{"formula": "PdZr2H2", "sg": "I4/mmm", "xc": "HISS", "remark": "doubtful: it relaxed to a cell whose proportions differ from the given one's by over 8%", "DOS within ~0.2 eV of EF [states/eV per atom]": 0.425}
{"formula": "AlNb2Sb3", "sg": "P-4m2", "xc": "LDA (VWN)", "DOS within ~0.2 eV of EF [states/eV per atom]": 0.270}